Calculated properties

Q: What does r2SCAN give for a Ga atom (bonded to 5 O; 2.92 Å from the defect) at an O vacancy holding one H (charge -1; as H on metal; the missing O was bonded to 3 In; nearest metals In at 1.6 Å, In at 2.1 Å, In at 2.2 Å, Ga at 2.9 Å and Ga at 3.5 Å) in a-InGaZnO4 model prepared by cooling at 3 K/ps (remark: such values missed their lab check; a learned potential made the glass; metals trap two of the electrons, and in HSE06 such forms are almost never as stable as charge +1)?
A: The C_Q(⁷¹Ga) is -15.2 MHz and the EFG asymmetry parameter η is 0.42.